Simulation summary

LDA run on Pb2InGa3O8 in R-3m (remark: doubtful: it includes the strain energy of another functional's geometry) finished: energy of mixing from PbIn2O4 and PbGa2O4 in the Fd-3m structure = -11.16 meV/atom